Computed values

We ran r2SCAN on Co2PSi (C2/m) (remark: −1.05 eV on another face) and found that its energy of adsorption of NH3 (r²SCAN meta-GGA) is -0.84 eV. We ran r2SCAN on a Cu7O4(0001) slab (R-3m) (slab: large) and found that its energy of adsorption of NH3 (r²SCAN meta-GGA) is -1.53 eV. When B2Cu2IrRh (Cc) (slab: large) is calculated with r2SCAN (remark: −1.32 eV and −1.29 eV on other faces), the energy of adsorption of NH3 (r²SCAN meta-GGA) is -1.10 eV.